Computed values

Formula & Case & Functional & Remark & net per-cycle Nb growth at 400 °C [atoms/nm²] & net per-cycle Si growth at 400 °C [atoms/nm²] \\
\hline
thermal ALD of NbSi2 on Si-terminated NbSi2(10-12) from NbF5, then SiH3N(CH3)2 & doses: 10 Pa for 2 s then 100 Pa for 10 s, with 5 s purges & a mean-field microkinetic model on optB88-vdW//rev-vdW-DF2 (worse than guessing on published processes) & this model missed its lab check; some by-products' volatility is assumed; saturation is unsure, as dense layers rebuild the surface; self-limited growth, with solid C favoured; the amount may depend on the film's assumed reach & 7.9 & 16 \\